Calculated properties

Within r2SCAN meta-GGA, Bi solute at the Σ9(221)[1-10] STGB in bcc Mo (ground-state solute position, one solute per 0.89 nm² of boundary) is found to have a shortest Bi-Mo distance from the solute of 2.87 Å, a Bader charge of the Bi solute of -0.15 e and a Voronoi volume of the Bi solute of 20.4 Å³.